Computed values

At the r²SCAN level, La4PdGa3 [Pmm2] shows an average volume per atom of 27 Å^3/atom.

According to r²SCAN, Ba2AuIn4Ga3 [P-4m2] has an average volume per atom of 26 Å^3/atom.